trigonal Nb$_{4}$Si$_{2}$CN in P-3m1, #164
functional: DFT-PBEsol
frequency of the lowest Γ-point optical mode (negative values denote imaginary frequencies): 110.3 cm-1
ab-plane electron-phonon resistivity at 300 K: 25.60 μΩ-cm
c-axis resistivity due to electron-phonon scattering at 300 K: 28.46 μΩ-cm
e-ph coupling constant: 0.571
average distance an electron travels between collisions at 300 K: 5.393 nm